Crystal & Space group & Method & Largest atomic spin magnetic moment [μB] \\
\hline
MnPt₂Se₆ & C2/m, No. 12 & rev-vdW-DF2+U & 3.804 \\
MoPO₅ & P4/n, No. 85 & PBEsol & 0.816 \\